Calculated properties

We ran DFT (r2SCAN) on monoclinic silicon diphosphate (space group P2₁/c) and found that its heat of formation is -2.51 eV per atom.

We ran r2SCAN+U on triclinic MgFe₁₁O₁₈ (space group P1) and found that its heat of formation is -1.74 eV per atom.

We ran DFT (r2SCAN) on monoclinic ScHfSe₃ (space group C2/m) and found that its heat of formation is -1.67 eV per atom.

We ran r2SCAN+rVV10 on C12H17NO3S (space group P-1) and found that its heat of formation is -0.24 eV per atom.

When orthorhombic ZrMoFe (space group Amm2) is calculated with DFT (r2SCAN), the heat of formation is -0.10 eV per atom.

When hexagonal SrHgCd (space group P6̄m2) is calculated with DFT (r2SCAN), the heat of formation is -0.47 eV per atom.

We ran DFT (r2SCAN) on tetragonal NaLi₂HfF₈ (space group I4̄) and found that its heat of formation is -3.24 eV per atom.

When Ce2NiN2 (space group I4/mmm) is calculated with DFT (r2SCAN), the heat of formation is -1.36 eV per atom.

We ran r2SCAN+rVV10 on triclinic NaPb₂PuBr₈ (space group P1̄) and found that its heat of formation is -1.43 eV per atom.

We ran DFT (r2SCAN) on Rb2Si2O5 (space group C2/c) and found that its heat of formation is -2.72 eV per atom. When Rb2Si2O5 (phase not stated) is measured, the formation enthalpy is -564.7 kcal/mol (single crystal, 298 K).

When monoclinic Sr₄PdBi₂Sb₂ (space group C2/m) is calculated with r2SCAN+rVV10, the heat of formation is -0.96 eV per atom.

We ran r2SCAN+rVV10 on triclinic C₁₂H₁₁NO₂S (space group P1̄) and found that its heat of formation is -0.03 eV per atom.

When tetragonal Cs₂USe₂Br₂ (space group I4/mmm) is calculated with r2SCAN+rVV10, the heat of formation is -1.78 eV per atom.

We ran DFT (r2SCAN) on orthorhombic Ag₃In (space group Pmmn) and found that its heat of formation is -0.06 eV per atom.

We ran r2SCAN+rVV10 on monoclinic C₁₆H₈F₆ (space group C2/c) and found that its heat of formation is -0.37 eV per atom.

When tetragonal Sc₃MoRu₄ (space group P4/mmm) is calculated with DFT (r2SCAN), the heat of formation is -0.45 eV per atom.